At the ωB97M-V/SMD//B3LYP-D4 with 12 explicit outer waters level, aqueous [In(HS)(H2O)5]²⁺ (octahedral, singlet; ligand, in any protonation state: sulfide) shows a total outer-water charge (IAO) of 0.66 e.
According to ωB97M-V/SMD//B3LYP-D4 with 12 explicit outer waters, the water-solvated [Ce(C3H2O4)(OH)(H2O)6] complex (dodecahedral, doublet, ligand bound by 1 carboxyl O; ligand, in any protonation state: malonate) has a total outer-water charge (IAO) of -0.02 e.